SevenNet-0 (machine-learned potential) gives trigonal BiCaO6P (P312, No. 149) an E_form of -1.76 eV per atom.

PBEsol predicts that cubic lithium zirconium iridium silicide (LiZrIrSi) (F-43m, No. 216) has an E_form of -0.84 eV per atom.

SevenNet-l3i5 (machine-learned potential) predicts that tetragonal lanthanum cobalt platinum silicide (LaCoPtSi2) (P4/nmm, No. 129) has an E_form of -0.94 eV per atom.

HSE06 predicts that monoclinic CdO7Si2Ti (C2, No. 5) (remark: doubtful: it includes the strain energy of another functional's geometry) has an E_form of -2.71 eV per atom.